Computed values

[r2SCAN+SOC] CaLa2Zn in P4mm: formation energy = -0.12 eV per atom
[PBEsol] Sb2TaVO8 in Cm: mean electron effective mass = 2.05 electron masses
[rVV10+U] Cd2SnO4 in Pbam, vanadium dopant on a Sn site, 1 of 4 replaced: calculated widest gap near the Fermi level = 0.858 eV, calculated gap between filled and empty levels = 0.858 eV
[LDA] KClF2 in R-3m: mean electron effective mass = 1.10 electron masses
[r²SCAN] Zr2PtGe (010) in P2_1/m, film 7.8 angstroms in thickness: density of states within about 0.2 eV of the Fermi level = 0.669 states/eV per atom
[HSE06] Ti2Mo5CrN8 in P3m1, B substituting for N (site 4 of 8), 12.5% B: net spin moment of the cell = 0.506 μB, largest spin moment on one atom = 0.389 μB
[r²SCAN] ordered In0.25Al0.75P in Pc: lattice constant a = 7.577 Å, lattice constant b = 6.819 Å, lattice constant c = 7.568 Å
[HSE06+D3(BJ)] CdSn7O8 in Amm2, neutral Sn vacancy (VSn) (site 3 of 5), 32-site supercell: calculated widest gap near the Fermi level = 0.336 eV, calculated gap between filled and empty levels = 0.000 eV